Simulation summary

- bare Si(001)-2×1 in a supercell containing four dimers, reaction SiH3CH3(g) → SiH2CH3* + H* (dissociative adsorption) at the two atoms of one dimer (bare Si and bare Si), in-plane supercell area 1.18 nm²: r2SCAN+rVV10 zero-point energy correction to the activation energy from the adsorbed state -0.01 eV, zero-point energy correction to the transition-state energy relative to the separated reactants 0.01 eV, zero-point vibrational contribution to ΔE_ads in the pre-reaction state 0.02 eV, zero-point vibrational energy (ZPVE) correction to the reaction energy of the product relative to the separated reactants 0.05 eV